With r2SCAN, we obtain for AcTaO4 in P21/c, #14 an elastic shear modulus of 37 GPa and a Young modulus of 99 GPa. Calculations on VCoAs in F-43m, #216 with r2SCAN yield an elastic shear modulus of 71 GPa and a Young modulus of 185 GPa. With r2SCAN+rVV10, we obtain for RbPrS2 in R-3m an elastic shear modulus of 27 GPa and a Young modulus of 66 GPa. With r2SCAN+rVV10, we obtain for YInSe2 in R-3m, #166 an elastic shear modulus of 25 GPa and a Young modulus of 63 GPa. Calculations on 24R-SiC in R3m, #160 with r2SCAN yield an elastic shear modulus of 203 GPa and a Young modulus of 469 GPa. Measurements on SiC (phase not stated) find a Young's modulus of 410 GPa (ceramic, 293 K). Measurements on SiC (α, P63mc) find a shear modulus of 178 GPa (ceramic, 298 K, sintered). With r2SCAN+U, we obtain for NiHfSi2O7 in C2, #5 an elastic shear modulus of 75 GPa and a Young modulus of 196 GPa. Calculations on ZrBeSi in P63/mmc, #194 with r2SCAN yield an elastic shear modulus of 123 GPa and a Young modulus of 287 GPa. Calculations on Hf6CN5 in C2/m, #12 with r2SCAN yield an elastic shear modulus of 177 GPa and a Young modulus of 436 GPa. With r2SCAN, we obtain for WPd2 in Immm an elastic shear modulus of 115 GPa and a Young modulus of 301 GPa. Calculations on AgCuZnSiTe4 in I-4, #82 with r2SCAN+rVV10 yield an elastic shear modulus of 22 GPa and a Young modulus of 59 GPa. With r2SCAN, we obtain for SrGaAsTe in Cmc21, #36 an elastic shear modulus of 19 GPa and a Young modulus of 49 GPa. With r2SCAN, we obtain for Fe2CoRh in Pmma, #51 an elastic shear modulus of 96 GPa and a Young modulus of 249 GPa. Calculations on HgBeSe2 in I-42d, #122 with r2SCAN yield an elastic shear modulus of 29 GPa and a Young modulus of 76 GPa. With r2SCAN, we obtain for ScTi4C4O in I4/mmm an elastic shear modulus of 183 GPa and a Young modulus of 436 GPa. With r2SCAN+rVV10, we obtain for rock-salt CaPo an elastic shear modulus of 24 GPa and a Young modulus of 59 GPa. With r2SCAN+rVV10, we obtain for HgAl2S2 in P-6m2 an elastic shear modulus of 15 GPa and a Young modulus of 38 GPa. With r2SCAN, we obtain for WB3As5 in P63mc, #186 an elastic shear modulus of 108 GPa and a Young modulus of 254 GPa. Calculations on LaZn12Al in Fm-3c with LDA yield an elastic shear modulus of 47 GPa and a Young modulus of 121 GPa. Calculations on Cu3TaSe2S2 in Cmm2 with r2SCAN yield an elastic shear modulus of 26 GPa and a Young modulus of 64 GPa. Calculations on CaY4Ni2Bi in I4/mcm, #140 with r2SCAN yield an elastic shear modulus of 23 GPa and a Young modulus of 61 GPa. With r2SCAN, we obtain for AgCuZn2Au2Si2Te8 in P1, #1 an elastic shear modulus of 21 GPa and a Young modulus of 57 GPa. Calculations on Cd4SeS3 in P-43m with r2SCAN+rVV10 yield an elastic shear modulus of 16 GPa and a Young modulus of 43 GPa. With r2SCAN, we obtain for MoRe in Pm-3m, #221 an elastic shear modulus of 142 GPa and a Young modulus of 371 GPa. With r2SCAN, we obtain for FeCo4Ir in P4/mmm, #123 an elastic shear modulus of 110 GPa and a Young modulus of 282 GPa. Calculations on BaCu2O4 in P4/mnc, #128 with r2SCAN+U yield an elastic shear modulus of 25 GPa and a Young modulus of 67 GPa. Calculations on K3AgAl4O8 in P21/c with r2SCAN+rVV10 yield an elastic shear modulus of 42 GPa and a Young modulus of 108 GPa. With r2SCAN+U, we obtain for MnCO3 in P2/c, #13 an elastic shear modulus of 35 GPa and a Young modulus of 94 GPa. With r2SCAN+U, we obtain for LiPdCrO4 in Imma, #74 an elastic shear modulus of 64 GPa and a Young modulus of 164 GPa. Calculations on Ir7PtBi6Sb3S7 in R3, #146 with r2SCAN+rVV10 yield an elastic shear modulus of 80 GPa and a Young modulus of 201 GPa. With r2SCAN+rVV10, we obtain for ScHf3Zr2CuTe2 in P3121 an elastic shear modulus of 67 GPa and a Young modulus of 170 GPa. Calculations on Hf2O in P-3m1 with PBEsol yield an elastic shear modulus of 107 GPa and a Young modulus of 270 GPa. Calculations on Li4Ir3F in P63/mmc, #194 with r2SCAN+rVV10 yield an elastic shear modulus of 69 GPa and a Young modulus of 178 GPa.